Simulation summary

r2SCAN gives the (010) surface of LaYO2(O2) (Cm) (ending in LaYO2(O2) over LaYO2(O2)) an occupied surface-state energy referenced to the valence band top of 0.64 eV, an offset of the empty surface band minimum below the bulk CBM of 0.19 eV and a mean of the two principal surface stresses (tension positive) of 1.3 N/m.